Computed values

When lenaite (silver iron sulfide) is calculated with spin-polarised G₀W₀@HSE06 (with PBE+U's spin-orbit coupling added), the CBM spin splitting (G0W0+SOC, HSE06 starting point) is 0.00 eV, the QP band gap Eg (G0W0/HSE06, with SOC) is 1.98 eV and the energy of the lowest unoccupied d state above the CBM (G0W0 on HSE06, with SOC) is 0.00 eV.